First-principles data

Task: estimate the RPBE at r²SCAN's lattice result for an O interstitial in hafnium oxide (Pca21) (C1-symmetric defect at the 3-fold O site, q = 0).
Answer: O–O bond length at the defect 1.466 Å

Task: estimate the HSE06 at r²SCAN's lattice result for Hf on the La site paired with an O interstitial in hexagonal lanthanum oxide (C1-symmetric defect at the 6-fold O site, q = +1).
Answer: O–O bond length at the defect 1.435 Å

Q: What does r²SCAN+rVV10 give for an O atom (in C4H10InO3; bonded to O and In; accepting an H bond from O) of the adsorbed product of the step O-InEt2* + O3 → O-InEt(OOOEt)* (earlier: InEt3 binds at O-H and loses Et as C2H6) on α-cristobalite SiO2(101) surface with 4.9 single silanol groups per nm² (coverage 0.61 × 10¹⁴ cm⁻²) (remark: the product may have lower forms)?
A: The bonded O–O distance is 1.43 Å, the internuclear distance of the oxygen-indium bond is 2.10 Å, the d(H···A) of the H-bond accepted from O is 1.69 Å and the height above the topmost non-hydrogen atom of the adsorbate-free surface is 1.2 Å.